[r²SCAN+rVV10] rhombohedral Co-Zn-Sn compound Co2ZnSn4 in R-3m, (10-11) surface, 10.8 Å film: surface energy = 1.17 J/m2
[TM] tetragonal Sr-Mg-Au-Ga compound SrMg2AuGa in I4mm, (100) surface, 6.6 Å film (remark: doubtful: it includes the strain energy of another functional's geometry): surface energy = 0.97 J/m2